polar orthorhombic ZrO2 (space group Pca2_1) with 6.25% of the cations replaced by Sc and 6.25% by V, fully relaxed, one Zr28Sc2V2O64 special quasirandom structure (SQS), single-domain, x_1 along the long axis and x_3 along P, with P referenced to fluorite by r2SCAN meta-GGA (remark: not checked against measurements) -> piezoelectric strain coefficient d33 -2.5 pm/V, piezoelectric strain coefficient d31 -6.7 pm/V, piezoelectric strain coefficient d32 -3.7 pm/V, piezoelectric strain coefficient d15 -10.8 pm/V, piezoelectric strain coefficient d24 9.0 pm/V, effective thin-film piezoelectric constant d33,f, clamped in plane, along c -5.22 pm/V
wurtzite-structure AlN with 8.33% of its cation sites occupied by B, (0001) layer under equibiaxial strain of -3%, one Al44B4N48 special quasi-random cell, domain-wall-free polarity inversion through the h-BN-like layered structure by r2SCAN meta-GGA (remark: not checked against measurements) -> polarization reversal barrier 579.4 meV per formula unit, ΔE between final and initial polarization states, E_final − E_initial, with dopants kept on their original sites 0.0 meV per formula unit
amorphous Si3N4 with 4.3×10¹⁴ cm⁻² NH2 and 4.3×10¹⁴ cm⁻² NH, reaction [C11H19O2]* + HfCp(NMe2)3 → NMe2* + [C11H19O2]Hf(C5H5)(NMe2)2 (HfCp(NMe2)3 = (cyclopentadienyl)tris(dimethylamido)hafnium) at a full inhibitor layer of 2,2,6,6-tetramethyl-3,5-heptanedione (enol) (bound by Hthd + NH2* → C11H19O2* + NH3; 1.7 per nm²), less one molecule per cell,, cell footprint 1.16 nm² by rev-vdW-DF2//r2SCAN+rVV10 (remark: not checked against measurements; from a constrained structure, not a true saddle; its edge-sharing tetrahedra may be unusually reactive; one patch of a glass that a learned potential made; the reference layer relaxed to a lower form; the slab has a lower form) -> ETS relative to the separated reactants 4.48 eV, ΔE‡ (from the adsorbed state) 5.31 eV
gaseous WCl3(NH2)⁻, quartet, anion of: amidotrichlorotungsten by PBE0-D3(BJ)//ωB97X-D3(BJ) (remark: the doublet is spin-contaminated, so the true gap may differ much) -> E_elec(S = 1/2) − E_elec(S = 3/2) 0.33 eV
amorphous BN with sp² bonding, reaction B-N + H2 → B-H + H-N of one molecule with one B-N bond, site-averaged over 3 representative bonds by PBE0-D3(BJ) on r2SCAN+rVV10 geometries (remark: the same calculation in r2SCAN+rVV10 missed its lab check on reaction energies; the glass is a bond-switching model; at some sites the attacked bond doesn't fully break) -> E(product) − E(empty glass) − E(free molecule) 0.33 eV
Hdmap adsorbed on Al/Ni-terminated NiAl(110), Hdmap: 1-dimethylamino-2-propanol by rev-vdW-DF2 (remark: this method missed its lab check) -> Ead (negative = bound) -1.10 eV, formation energy with CH4(g), H2O(g), NH3(g) and H2(g) as reference species 3.41 eV
H-terminated Si(100)-(2×1) (one H per dimer atom), band of the symmetric C-H stretch of CH2 bonded to two C (mixed with the symmetric C-H stretch of CH2 bonded to C and Si; one mode per cell) at the reacting site after the step Si-H* + Si(nPr)(OMe)3 → Si-Si(nPr)(OMe)2* + MeOH, cell covering 1.2 square nanometres by rev-vdW-DF2 (remark: the product may have lower forms) -> avg. bond length (stretching bonds) 1.107 angstrom
single Ru atom on S-deficient freestanding monolayer 1H-MoS2, one S atom removed from the top surface by rev-vdW-DF2 on r2SCAN+rVV10 geometries (remark: the same calculation in r2SCAN+rVV10 missed its lab check) -> binding energy at the global-minimum site with respect to the free atom, positive if bound 4.99 eV, energy of the transition state for crossing the sheet, with the free atom as zero -1.19 eV, energy change from an adatom on the pristine sheet to the most stable site -1.79 eV, transition-state energy for passing through the sheet, relative to an adatom on the pristine sheet 2.00 eV